DFT results

## Mo(110), with half a layer of O in threefold hollows (2×1), surface Mo atom (bonded to 2 O and 10 Mo, and to C of the adsorbate; 1.1 Å below the adsorbate-free surface's top heavy atom; one of 2 alike) beside intact adsorbed tricarbonyl(2,3-dimethylbutadiene)ruthenium, coverage 0.89 per nm²
PBEsol ΔSCF on r2SCAN+rVV10 geometries results
remark: its lab check passed, but had no case like this; at best metastable, as a reacted form is lower
Fermi-referenced Mo 3d5/2 XPS binding energy calibrated to a single measured peak: 228.13 eV
Mo 3d5/2 chemical shift referenced to the substrate's own Mo 3d5/2 line: 0.23 eV